DFT results

* CuCoF6 (P321): r²SCAN formation energy -1.88 eV atom⁻¹
* MgInPTe (#24): HSEsol formation energy -0.58 eV atom⁻¹
* 3R delafossite YCuO2: r2SCAN+rVV10 formation energy -2.61 eV atom⁻¹
* LiOH (#1): r2SCAN+rVV10 formation energy -1.63 eV atom⁻¹ [experiment: LiOH (tetragonal, P4/nmm): formation enthalpy = -487.2 kJ/mol (298 K)]
* AgF (#15): r²SCAN formation energy -1.15 eV atom⁻¹ [experiment: AgF (rock salt (B1), Fm-3m): formation enthalpy = -204.6 kJ/mol (298.15 K)]
* SrSm2BeO5 (#17): HSE formation energy -3.20 eV atom⁻¹
* linnaeite (Co3S4): r²SCAN formation energy -0.54 eV atom⁻¹ [experiment: formation enthalpy = -358.99 kJ/mol, or -0.53152 eV/atom (298 K)]
* Li2Ra2AcN3 (#156): rev-vdW-DF2 formation energy -0.59 eV atom⁻¹